First-principles data

GGA-PBEsol predicts that Mo6IrPt [P4/mmm, #123] has a computed band gap of 0.00 eV.

WC predicts that rock-salt strontium oxide (-1.2% (110) biaxial strain) has a computed band gap of 3.13 eV. In the lab, unstrained SrO (Fm-3m) shows a band gap of 5.8 eV.

HSE gives beta-lead dioxide [P42/mnm, #136] (uniaxially strained by +1.5% along [100]) a computed band gap of 0.41 eV. Experiment gives unstrained PbO2 (β, P42/mnm) an optical gap of 1.7 eV.

HSE predicts that CdZnSn2Sb4 [I-4, #82] (under 4.5 GPa) has a computed band gap of 0.71 eV.